At the PET-MAD-S 1.6 (machine-learned potential) level, trigonal Nb<sub>2</sub>TiC<sub>3</sub> [P-3m1] (remark: without LO-TO splitting) shows a highest zone-center phonon frequency of 585 cm⁻¹.
At the PBE level, trigonal ScInBN<sub>3</sub> [P-3m1] (remark: without LO-TO splitting) shows a highest zone-center phonon frequency of 720 cm⁻¹.